Formula & Symmetry & Case & Method & Remark & Result \\
\hline
monoclinic HfO$_2$ & - & defect pair of tungsten at the hafnium position and zirconium at the hafnium position, q = +1, S = 1/2, approximately C1 symmetry & PBEsol on HSE06 geometries & - & total spin population on the Hf atoms 0.06 electrons; total spin population on the O atoms 0.25 electrons; total spin population on the W atoms 0.69 electrons; total spin population on the Zr atoms 0.00 electrons \\
HfZrO4 & Pc & La on Zr's site next to Y on Zr's site, polar orthorhombic phase, Hf and Zr in alternate (001) planes, charge -1, spin 1/2, about C1 symmetry & r2SCAN on HSE06 geometries & this charge is never the stable one & total spin population on the Hf atoms -0.01 electrons; total spin population on the La atoms 0.04 electrons; total spin population on the O atoms 0.98 electrons; total spin population on the Y atoms -0.01 electrons; total spin population on the Zr atoms -0.01 electrons \\